Crystal  Space group  Functional  Computed VBM–CBM gap [eV]
Pb₃Au₂Zn₂P₄  P-3m1  HSE12s  0.00